DFT results

r2SCAN predicts that the 193Ir Mössbauer spectrum of Sc6IrAu5 in Cmmm has an isomer shift (IS) at the Ir site relative to Ir metal of 1.67 mm/s.
r²SCAN+rVV10 shifted to the HSE06 gap gives UCl4F in I4/m a real part of the refractive index at 589 nm with the electric field perpendicular to c of 1.95 and a refractive index n_c at 589 nm of 1.61.
r²SCAN+rVV10 predicts that NaHgAuSe2 in Pccm has an E_f of -0.48 eV per atom.
r2SCAN predicts that Sc4HfRu in P4/mmm has an ε″ (interband, 0.5 eV) of 73, an ε″ (interband, 0.75 eV) of 52, an ε″ (interband, 1 eV) of 32, an ε″ (interband, 1.25 eV) of 32, an ε″ (interband, 1.5 eV) of 23 and an ε″ (interband, 2 eV) of 13.
HSE06 gives Cd2SbCl in I-42d a computed direct band gap of 1.21 eV, a computed E_g^SOC of 1.00 eV and a computed minimum vertical band gap in the presence of SOC of 1.14 eV.
r2SCAN predicts that GdVB4 in Pbam has an elastic constant C44 of 220 GPa, an elastic constant C55 of 217 GPa and an elastic constant C66 of 217 GPa.
r2SCAN predicts that PbZnTi2O6 in C2/c has an energy above hull (E_hull) of 70 meV per atom, an energy of cohesion of 5.60 eV per atom, a ρ of 5.25 g/cm³ and a heat of formation with spin-orbit effects included of -2.501 eV per atom.
r2SCAN gives Ba6Ni25S27 in Pm-3m a normalized volume derivative of the magnetic moment, (V/M)(dM/dV) of 4.13 and a bulk modulus under hydrostatic loading of 69.6 GPa.